Calculated properties

Mo8Ta in I4/mmm, No. 139, at 4.5 gigapascals
functional: DFT (PBEsol)
electronic density of states near the Fermi level (within about 0.2 eV): 0.517 states/eV per atom

MoZrN in P4/nmm, No. 129
functional: optB88-vdW
electronic density of states near the Fermi level (within about 0.2 eV): 0.429 states/eV per atom

Pt3SSe2Te3 in P3m1, No. 156, uniaxial strain ε = +2% along [1-100]
functional: HSE06+D3(BJ)
remark: doubtful
electronic density of states near the Fermi level (within about 0.2 eV): 0.245 states/eV per atom

MnSi4 in Im-3m, No. 229, in the unit cell of MnGe4
functional: DFT-LDA
electronic density of states near the Fermi level (within about 0.2 eV): 0.624 states/eV per atom
spin polarization P close to the Fermi level: 14.97 %
maximum site-projected spin moment: 2.301 μB

Au2InSb in Pm, No. 6, uniaxial strain ε = +1.5% along [010]
functional: WC
electronic density of states near the Fermi level (within about 0.2 eV): 0.404 states/eV per atom
average electron speed at the Fermi level: 9.029 10⁵ m/s

Co2MnGe in Fm-3m, No. 225
functional: LAK
electronic density of states near the Fermi level (within about 0.2 eV): 0.360 states/eV per atom
average electron speed at the Fermi level: 5.252 10⁵ m/s
spin polarization P close to the Fermi level: 40.10 %
maximum site-projected spin moment: 3.297 μB
experiment: ordered moment 3.61 μB (for Mn, spin moment, neutron scattering)

ordered Mg0.5Zn0.5 in Cmcm, No. 63
functional: MS0
electronic density of states near the Fermi level (within about 0.2 eV): 0.305 states/eV per atom
average electron speed at the Fermi level: 10.23 10⁵ m/s

Co2NbSi2 in I4/mmm
functional: DFT-LDA
electronic density of states near the Fermi level (within about 0.2 eV): 0.492 states/eV per atom